Simulation summary

formula  symmetry  method  elastic modulus C33 [GPa]  elastic modulus C44 [GPa]  elastic modulus C66 [GPa]  experimental value
MgCu2 intermetallic  Fd-3m  revTPSS  153  53.4  53.4  C44 = 42.3 GPa